Computed values

aqueous conversion of [SiO(OH)3]⁻ (tetrahedral, singlet) to [Si(OH)5]⁻ (trigonal bipyramidal, singlet), reaction balanced with liquid water | r2SCAN-D4/SMD//B3LYP-D4 with no outer waters (remark: not checked against measurements) | standard Gibbs energy change (ΔG°, 25 °C): 14.7 kJ mol⁻¹
CdI2-type hafnium disulphide, Ge_Hf center | HSE06 (remark: a charge may not be stable) | free-to-bound emission linewidth at 300 K (hole capture in charge state -1): 0.37 eV
IGZO (#160), Er_Ga center | r2SCAN with HSE06 band edges | stable dopant charge state q (the only one): 0.00 e
amorphous In-Ga-Zn oxide (In:Ga:Zn = 3:2:1), O atom (neighbours Ga at 1.96 Å (which has 5 O), Ga at 1.97 Å (5 O), In at 2.21 Å (4 O), In at 2.28 Å (6 O); 3.82 Å from the defect) at an O vacancy holding one H (charge 0; as H on metal; the missing O was bonded to 1 In, 1 Ga and 1 Zn; nearest metals Ga at 1.9 Å, In at 2.0 Å, Zn at 2.3 Å, In at 2.8 Å and Ga at 3.0 Å) | r2SCAN (remark: not checked against measurements; a learned potential made the glass; it may ionize in a larger cell; this form is never the stable one in HSE06) | oxygen-17 isotropic hyperfine coupling (HFC): -66.8 MHz | principal ¹⁷O HFCC (smallest in magnitude): -56.9 MHz | principal value of A(¹⁷O) with the second-largest magnitude: -56.9 MHz | ¹⁷O hyperfine principal value (largest in magnitude): -86.7 MHz
Cl2 adsorbed on Ir(111)-(2×2)-O with 0.25 ML O in fcc hollows, molecular adsorption, coverage 0.98 nm⁻² | rev-vdW-DF2 (remark: not checked against measurements; at best metastable, as a reacted form is lower in r2SCAN+rVV10) | E_ads (negative for stable adsorption): -0.99 eV
the reaction RhCl(PF3)2(g) + O2(g) → Rh(s) + 2 POF3(g) + 1/2 Cl2(g) | optB88-vdW//rev-vdW-DF2 (remark: this method missed its lab check, putting depositions too far uphill) | electronic energy change of the reaction, ΔE: -4.75 eV | ΔG_rxn (200 °C, each gas at 1 bar): -4.85 eV | ΔG_rxn (300 °C, each gas at 1 bar): -4.86 eV | ΔG_rxn (400 °C, each gas at 1 bar): -4.88 eV
the reaction Mo(CO)6(g) + 6 N2O(g) → Mo(s) + 6 CO2(g) + 6 N2(g) | ωB97M(2) with measured sublimation enthalpies (remark: the same calculation in ωB97M-V missed its lab check) | change in enthalpy on reaction, ΔH, at 298 K: -19.71 eV
transition state for the gas-phase abstraction reaction SiHCl3 + Cl → SiCl3 + HCl, reaction path with spin multiplicity 2 | ωB97X-D3(BJ) | imaginary frequency magnitude: 230 cm^-1 | Hirshfeld partial charge summed over the first reactant's atoms: -0.02 e | sum of atomic spin populations over the first reactant: 0.04